Calculated properties

formula; space group; theory; formation energy per atom [eV/atom]
CoRhTe2I2; Cm; r²SCAN+rVV10; -0.28